Calculations on a self-trapped electron in GaAlSb2 (space group I-42d) with r²SCAN+rVV10 (remark: no self-trapped carrier was found) yield a trapping energy of 0.00 eV. With DFT (r2SCAN), we obtain for the (001) B4 La2 Rh5 surface (space group Fmmm, orthorhombic) (terminated by 3 Rh, with 2 B beneath) a work function of 4.40 eV. With DFT (r2SCAN), we obtain for the (101̄7) layered LiRhO₂ surface (terminated by a half-occupied layer of Li, with O beneath, from the bulk band edges) an ionization energy of 4.19 eV. Calculations on the (110) surface of SrCo2Sn8 (space group Cccm) (ending in half a plane of Sn over Sr) with DFT (r2SCAN) yield a surface energy of 0.51 J/m2.